Computed values

1. amorphous InGaZnO4, O atom (bonded to 1 Ga and 3 Zn; 3.16 Å from the defect) at interstitial H (charge -1; as a hydroxyl; nearest metals Zn at 2.5 Å, Zn at 2.6 Å, In at 2.6 Å, In at 2.8 Å and Ga at 2.9 Å): r²SCAN (remark: not checked against measurements; a learned potential made the glass; metals trap two of the electrons, and in HSE06 such forms are almost never as stable as charge +1; includes a lasting rearrangement of the glass; without the cell's charged background, about 0.2 eV higher per unit of positive charge; with the core hole its sign may differ) initial-state O 1s binding-energy shift (relative to its element's mean in the defect-free film) 0.38 eV, initial-state O 1s binding-energy shift (relative to the same atom without the defect) -0.40 eV